[DFT (PBEsol)] yttrium scandium indium nitride (Y2Sc3In2N7) (space group #160), sulfur atom occupying a nitrogen lattice site (S_N) (site 3 of 7), 1 out of 21 (remark: doubtful: it relaxed to a cell whose proportions differ from the given one's by over 8%): ΔE_sub = 0.34 eV
[r2SCAN+rVV10] zinc-blende GaP, boron atom occupying a gallium lattice site (B_Ga), 1 out of 27: ΔE_sub = 1.33 eV
[r2SCAN+SOC] AuGa5Te8 (space group C2), Br substituting for Te (site 2 of 4), 1 in 16 (remark: doubtful: it includes the strain energy of another functional's geometry): ΔE_sub = -0.06 eV
[r2SCAN meta-GGA] rock-salt InTe, lutetium atom occupying an indium lattice site (Lu_In), 1 out of 16: ΔE_sub = -2.25 eV
[HSE06 hybrid DFT] ordered In0.4Ga0.4Al0.2N (space group #8), carbon atom occupying a nitrogen lattice site (C_N) (next to 2 Ga and 2 In), 1 out of 25: ΔE_sub = 3.39 eV
[r2SCAN meta-GGA] ordered In0.5Al1.5BP3 (space group #156), silicon atom occupying an aluminum lattice site (Si_Al) (site 1 of 3), 1 out of 9: ΔE_sub = 1.52 eV
[vdW-DF2] Rh5Sc2B2Si (space group #127), germanium atom occupying a silicon lattice site (Ge_Si), 1 out of 4 (remark: doubtful: it includes the strain energy of another functional's geometry): ΔE_sub = 0.40 eV
[DFT (PBEsol)] Mn2CoAl intermetallic (space group #216), gallium atom occupying a cobalt lattice site (Ga_Co), 1 out of 8 (remark: doubtful): ΔE_sub = 1.01 eV